Calculated properties

Task: estimate the LDA result for magnesium cadmium mercury sulfide (MgCd2HgS4) (space group I-42m) (uniaxially strained by +0.8% along [100]).
Answer: reciprocal of the direction-averaged inverse hole effective mass 0.350 mₑ, strain energy per atom 0.137 meV atom⁻¹ and σ (uniaxial, tension positive) 0.236 GPa

Q: What does r2SCAN give for ZnBi2O4 (space group C2/m)?
A: The reciprocal of the direction-averaged inverse hole effective mass is 1.148 mₑ.

Task: estimate the PBEsol result for gallium aluminum phosphide (GaAlP2) (space group C2/m).
Answer: reciprocal of the direction-averaged inverse hole effective mass 0.309 mₑ, Voigt–Reuss–Hill shear modulus 47.19 GPa, E_VRH 117.8 GPa, ν_H 0.248 and Vickers hardness predicted by an empirical model 7.126 GPa

Q: What does rVV10 give for C3H7PO2 (space group P-1) (at 4 GPa)?
A: The reciprocal of the direction-averaged inverse hole effective mass is 1.713 mₑ.